crystal, symmetry, case, functional, remark, result
Al1 C1 O1 Y1, "R-3m, no. 166", -, PBEsol, -, conduction-band effective mass 0.37 m0
CrPd2Ni, I-4m2, -, SevenNet-l3i5 (machine-learned potential), -, E_form -0.05 eV/atom
Co2 Mn3 Ni2 Pt1, "Fmm2, no. 42", -, PBEsol, doubtful, density of states within about 0.4 eV of the Fermi energy 1.169 states/eV per atom; maximum local spin moment 2.797 μ_B
As1 Se1, "P63/mmc, no. 194", at 4.5 GPa, rev-vdW-DF2, -, average band velocity magnitude at E_F 5.541 10⁵ m/s; H − H(Cmc21) 294.9 meV per atom
HfZr2Se6, P-31c, -, SG4, -, harmonic average of the effective mass of holes over crystal directions 0.238 m0
InGaAl4As4P2, Cm, -, HSE06, -, onset of the high-absorption region (α ≥ 10/μm) 3.318 eV; reflectance at 589 nm 26.88 %; real refractive index (589 nm) 3.153; Im(ñ) at 589 nm 0.005; real refractive index (193 nm) 1.968; Im(ñ) at 193 nm 2.969
Fe7Ni2, P-3m1, +1.2% biaxial strain in the (0001) plane, rVV10, -, density of states within about 0.2 eV of the Fermi energy 1.139 states/eV per atom; spin polarization near the Fermi level -68.17 %; maximum local spin moment 2.719 μ_B; E_MAE (easy axis > 0) -0.018 meV per atom; K_MCA (> 0 for an easy axis) -0.243 MJ/m³; element-resolved orbital moment for the most magnetic element 0.059 μ_B
Lu2CoGa8, P4/mmm, -, MS2, -, density of states within about 0.4 eV of the Fermi energy 0.332 states/eV per atom
Bi2 Cd1 O6, "C2, no. 5", on the lattice of ZnBi2O6, HSE06, -, theoretical band gap 0.43 eV
Cl5 Mo1 O1 Rb2, "I4mm, no. 107", "+2% biaxial strain in the (110) plane, other dimensions held", PBEsol, -, maximum local spin moment 0.809 μ_B; E(ε) − E(0) 1.371 meV per atom; avg. in-plane stress (+ = tension) 0.501 GPa
IrRh2Co2Ni3, Fmmm, -, MACE-MPA-0 (machine-learned potential), -, E_form 0.05 eV/atom
Mo3 Ta1 V2, "I4/mmm, no. 139", -, PBEsol, -, volume per atom 14.8 Å^3/atom
ordered Mg0.5Zn0.5O, "Pna21, no. 33", -, MACE-MPA-0+D3(BJ) (machine-learned potential), -, E_form -2.22 eV/atom
Si1 Te2, "Pa-3, no. 205", -, PET-OMat-S (machine-learned potential), doubtful: it includes the strain energy of another functional's geometry, E_form 0.18 eV/atom
Al7 Ti1, "Fm-3m, no. 225", -1% biaxial strain in the (001) plane, HSE06, -, density of states within about 0.2 eV of the Fermi energy 0.540 states/eV per atom; E(ε) − E(0) 0.535 meV per atom; avg. in-plane stress (+ = tension) -1.023 GPa
ordered Li2HfSe2.5S0.5, "Pm, no. 6", -, PET-OMat-S (machine-learned potential), without LO-TO splitting, maximum zone-center phonon frequency (no LO-TO splitting) 318 1/cm